Q: What does r2SCAN meta-GGA give for Nb₂SrBaO₆ (Fm3̄m) (under 5 GPa)?
A: The lowest ω_opt(Γ) (< 0 if imaginary) is 77.85 cm⁻¹.

Q: What does DFT (PBEsol) give for Pb₅S₄Te (R3̄m) (-1% (112̄0) biaxial strain)?
A: The lowest ω_opt(Γ) (< 0 if imaginary) is 31.09 cm⁻¹.